Simulation summary

CsLiAg2Br4 [I222] by r2SCAN+rVV10 shifted to the HSE06 gap → refractive index at long wavelengths 1.87, electronic permittivity 3.48, refractive index at 589 nm 1.92, birefringence at long wavelengths 0.089, birefringence at 589 nm 0.097, Abbe number 23
NaFe3(PO4)3 [C2/c] by HSE06 hybrid DFT → sizes of the largest moments within atomic spheres (Fe) 4.04 μB